Formula; Case; Method; Remark; Result
clean W(110) surface; "reaction [C2H3O2]* + Mo(NMe2)4 → NMe2* + [C2H3O2]Mo(NMe2)3* (Mo(NMe2)4 = tetrakis(dimethylamido)molybdenum) at a full inhibitor layer of acetic acid (bound by AcOH → C2H3O2* + ½ H2; 7.4 per nm²), 1.48 nm² cell, gas at 10 Pa"; transition-state theory on rev-vdW-DF2//r2SCAN+rVV10; "not checked against measurements; from a constrained structure, not a true saddle; the final products' energy is unknown; with estimated vibrations"; "log10(r_net / s⁻¹) per site at 150 °C, competing reactions neglected -102.3; log10(r_net / s⁻¹) per site at 250 °C, competing reactions neglected -83.9; log10(r_net / s⁻¹) per site at 350 °C, competing reactions neglected -71.4"
amorphous Al2O3 (7.2 OH/nm²) after the reaction O-H* + Ru(PhEt)(Et-chd) → O-Ru(PhEt)(Et-chd·H)*; reaction Ru(PhEt)(Et-chd·H)* + H2 → RuH(PhEt)* + Et-chd·H2, 1.11 nm² cell, gas at 10 Pa; transition-state theory on ωB97M-V//r2SCAN+rVV10; "not checked against measurements; a higher saddle may lie on the way; a lower path may exist; its electronic state is in doubt; one patch of a glass that a learned potential made; the slab has a lower form; with estimated vibrations"; "log10(r_net / s⁻¹) per site at 150 °C, competing reactions neglected -14.9; log10(r_net / s⁻¹) per site at 250 °C, competing reactions neglected -11.4; log10(r_net / s⁻¹) per site at 350 °C, competing reactions neglected -8.9; log10(r_net / s⁻¹) per site at 450 °C, competing reactions neglected -7.1"
a-SiO2 with an OH site density of 4.1 sites/nm²; "reaction Ru(PhEt)(Et-chd) → Ru(PhEt)* + Et-chd (Ru(PhEt)(Et-chd) = (1-ethyl-1,4-cyclohexadiene)(ethylbenzene)ruthenium) at a full inhibitor layer of butylphosphonic acid (bound by BuPO3H2 + OH* → PC4H10O3* + H2O; 3.4 per nm²), less one molecule per cell,, 1.45 nm² cell, gas at 10 Pa"; transition-state theory on optB88-vdW//r2SCAN+rVV10; "not checked against measurements; from a constrained structure, not a true saddle; one patch of a glass that a learned potential made; the constraint may raise the top; the separated products may be too high; the slab has a lower form; the true top may be higher; with estimated vibrations"; "log10(r_net / s⁻¹) per site at 150 °C, competing reactions neglected -24.4; log10(r_net / s⁻¹) per site at 250 °C, competing reactions neglected -19.4; log10(r_net / s⁻¹) per site at 350 °C, competing reactions neglected -16.6"
bare Ru(0001); "reaction [C4H9S]* + Ru(EtCp)2 → EtCp* + [C4H9S]Ru(EtCp) (Ru(EtCp)2 = bis(ethylcyclopentadienyl)ruthenium) at a full inhibitor layer of butanethiol (bound by BuSH → C4H9S* + ½ H2; 5.7 per nm²), 1.57 nm² cell, gas at 10 Pa"; transition-state theory on rev-vdW-DF2//r2SCAN+rVV10; "not checked against measurements; from a constrained structure, not a true saddle; the final products' energy is unknown; with estimated vibrations"; "log10(r_net / s⁻¹) per site at 150 °C, competing reactions neglected -98.1; log10(r_net / s⁻¹) per site at 250 °C, competing reactions neglected -79.7; log10(r_net / s⁻¹) per site at 350 °C, competing reactions neglected -67.1"
pristine TiN(100); "reaction [C4H7O]* + Ru(dmbd)(CO)3 → [C4H7O]Ru(dmbd)(CO)2* + CO (Ru(dmbd)(CO)3 = tricarbonyl(2,3-dimethylbutadiene)ruthenium) at a full inhibitor layer of butanal (bound by butanal → C4H7O* + ½ H2; 5.6 per nm²), less one molecule per cell,, 1.78 nm² cell, gas at 10 Pa"; transition-state theory on r2SCAN+rVV10; "not checked against measurements; from a constrained structure, not a true saddle; its electronic state is in doubt; the final products' energy is unknown; with estimated vibrations"; "log10(r_net / s⁻¹) per site at 150 °C, competing reactions neglected -40.9; log10(r_net / s⁻¹) per site at 250 °C, competing reactions neglected -33.8; log10(r_net / s⁻¹) per site at 350 °C, competing reactions neglected -28.9"
amorphous Si3N4 film surface with NH2 and NH site densities of 4.3 and 4.3 nm⁻², respectively; reaction N-H* + Ru(cymene)(chd) → N-Ru(cymene)(chd·H)* (Ru(cymene)(chd) = (1,3-cyclohexadiene)(p-cymene)ruthenium), 1.16 nm² cell, gas at 10 Pa; transition-state theory on r2SCAN+rVV10; "this method missed its lab check on sticking probabilities; a lower path may exist; crowded by its periodic images; its edge-sharing tetrahedra may be unusually reactive; one patch of a glass that a learned potential made; the product can fall back, so it assumes a further step that takes 1 s; the slab has a lower form"; "log10(r_net / s⁻¹) per site at 150 °C, competing reactions neglected -13.4; log10(r_net / s⁻¹) per site at 250 °C, competing reactions neglected -13.7; log10(r_net / s⁻¹) per site at 350 °C, competing reactions neglected -13.9; log10(r_net / s⁻¹) per site at 450 °C, competing reactions neglected -14.0"
amorphous HfO2 with 6.7 F per nm²; reaction F* + aniline → NHPh* + HF, 1.19 nm² cell, gas at 10 Pa; transition-state theory on r2SCAN+rVV10; "this method missed its lab check on sticking probabilities; includes a rearrangement of the surface; one patch of a glass that a learned potential made; the slab has a lower form"; "log10(r_net / s⁻¹) per site at 150 °C, competing reactions neglected -13.5; log10(r_net / s⁻¹) per site at 250 °C, competing reactions neglected -8.3; log10(r_net / s⁻¹) per site at 350 °C, competing reactions neglected -6.3; log10(r_net / s⁻¹) per site at 450 °C, competing reactions neglected -5.3"
m-ZrO2(-111) hydroxylated with 4.5 bridging OH nm⁻²; "reaction O-H* + MoCl5 → O-MoCl4* + HCl at a full inhibitor layer of butanethiol (bound by BuSH + OH* → C4H9S* + H2O; 3.0 per nm²), less one molecule per cell,, 1.33 nm² cell, gas at 10 Pa"; transition-state theory on optB88-vdW//r2SCAN+rVV10; "not checked against measurements; from a constrained structure, not a true saddle; the true top may be higher; with estimated vibrations"; "log10(r_net / s⁻¹) per site at 250 °C, competing reactions neglected -2.2; log10(r_net / s⁻¹) per site at 400 °C, competing reactions neglected 1.3; log10(r_net / s⁻¹) per site at 550 °C, competing reactions neglected 3.0"
bare Mo(110); "reaction MoO2(acac)2 → MoO2(acac)2* (between the inhibitors; MoO2(acac)2 = bis(acetylacetonato)dioxomolybdenum) at a full inhibitor layer of bis(dimethylamino)dimethylsilane (bound by SiMe2(NMe2)2 → SiC6H17N2* + ½ H2; 2.0 per nm²), 1.54 nm² cell, gas at 10 Pa"; transition-state theory on optB88-vdW//r2SCAN+rVV10; "not checked against measurements; from a constrained structure, not a true saddle; the adsorbed precursor is ionized, so this holds only at about one per cell; the inhibitors move aside, over an unknown barrier; the top may be a constrained point on the way into the layer; with estimated vibrations"; "log10(r_net / s⁻¹) per site at 150 °C, competing reactions neglected -4.8; log10(r_net / s⁻¹) per site at 250 °C, competing reactions neglected -3.8; log10(r_net / s⁻¹) per site at 350 °C, competing reactions neglected -4.3"
Cu2O(100) with bridging OH at an areal density of 5.6/nm², standing in for copper's native oxide; "reaction Zr(NMe2)4 → Zr(NMe2)3* + NMe2* (with further changes of bonds; Zr(NMe2)4 = tetrakis(dimethylamido)zirconium), 1.43 nm² cell, gas at 10 Pa"; transition-state theory on r2SCAN+rVV10; "this method missed its lab check on sticking probabilities; crowded by its periodic images; includes a rearrangement of the surface; other bonds change too; the product can fall back, so it assumes a further step that takes 1 s; the saddle may be that of another motion; with estimated vibrations"; "log10(r_net / s⁻¹) per site at 150 °C, competing reactions neglected 4.0; log10(r_net / s⁻¹) per site at 250 °C, competing reactions neglected 0.9; log10(r_net / s⁻¹) per site at 350 °C, competing reactions neglected -2.3; log10(r_net / s⁻¹) per site at 450 °C, competing reactions neglected -4.6"